Calculated properties

crystal & case & functional & remark & result \\
\hline
hydrogenated amorphous silicon carbonitride (SiCN:H) with 39% H (modelled as Si36N22C28H54) & one NO molecule, at one cell's bottleneck, in a ring of 13 Si, 10 C and 3 N atoms, centred 1.89 Å from the nearest atom of the undisturbed glass, closest contact N to H 2.14 Å, at the transition state & r2SCAN+rVV10 & the glass is a bond-switching model; the search can miss sites where the gas takes an electron or reacts & net Bader charge on the molecule -0.05 e; fraction of the gas-phase spin moment remaining localized on the molecule 0.97; bond length of the molecule 1.166 Å; maximum atomic displacement of the glass 0.77 Å; ΔE_strain of the amorphous host 0.20 eV \\
a-SiO₂ with a low mass density & one HCl molecule, at one cell's lowest site, centred 3.22 Å from the nearest atom of the undisturbed glass, closest contact H to O 1.97 Å, at rest & r2SCAN+rVV10 & the glass is a bond-switching model & net Bader charge on the molecule 0.00 e; bond length of the molecule 1.291 Å; maximum atomic displacement of the glass 0.04 Å; ΔE_strain of the amorphous host 0.02 eV \\
amorphous organosilicate dielectric (SiCOH) with a CH₂ bridge fraction of 0.25 (model composition Si₃₂C₁₆O₄₈H₃₂) & one CO molecule, at one cell's lowest site, centred 2.88 Å from the nearest atom of the undisturbed glass, closest contact O to H 2.58 Å, at rest & r2SCAN+rVV10 & the glass is a bond-switching model & net Bader charge on the molecule -0.01 e; bond length of the molecule 1.136 Å; maximum atomic displacement of the glass 0.12 Å; ΔE_strain of the amorphous host 0.01 eV \\
amorphous Si₂₈B₂₄N₅₄C₈H₁₀ cell representing SiBCN with 8 at.% H & one N2 molecule, at one cell's bottleneck, in a ring of 3 Si, 4 B, 1 C and 6 N atoms, centred 1.4 Å from the nearest atom of the undisturbed glass, closest contact N to H 1.91 Å, at the transition state & r2SCAN+rVV10 & the glass is a bond-switching model; for the intact gas, which may also react with the glass & net Bader charge on the molecule -0.09 e; bond length of the molecule 1.113 Å; maximum atomic displacement of the glass 0.70 Å; ΔE_strain of the amorphous host 0.64 eV \\